Computed values

[HLE16] tetragonal HfZr3O8 (I-42m): theoretical largest energy gap near the Fermi level = 4.179 eV, theoretical energy of the lowest unoccupied state relative to the highest occupied state = 4.179 eV
[DFT (r2SCAN)] CsB3H8 (Cmcm), neutral Cs vacancy, 72-atom cell, from the pure elements: defect formation enthalpy ΔHf = 5.69 eV